Calculated properties

DFT (PBE) run on Pb₃Se₂Te (Immm, #71), -2.4% uniaxial strain along [010] (remark: doubtful) finished: electron band mass = 0.13 m_e
RPBE run on Pb2MgS2Se (P-3m1) finished: electron band mass = 0.27 m_e
PBEsol+U run on Ag₆SiCrO₈ (R3, #146) (remark: doubtful: it relaxed to a cell whose proportions differ from the given one's by over 8%) finished: electron band mass = 0.82 m_e
r²SCAN+D4 run on BiOBr (Pnma), +1.5% biaxial strain in the (001) plane finished: electron band mass = 0.61 m_e
r2SCAN meta-GGA run on pyrochlore Lu2Hf2O7 (Fd-3m) finished: electron band mass = 0.55 m_e
PW91 run on LiNiO₆Br (P312, #149) finished: electron band mass = 1.50 m_e
PBEsol+U run on potassium lutetium titanium oxide (KLuTi₂O₆) (Amm2, #38) finished: electron band mass = 1.54 m_e
DFT-LDA run on ordered Ba₀.₅Ca₀.₅FCl (R3̄m, #166), at 4 GPa finished: electron band mass = 0.83 m_e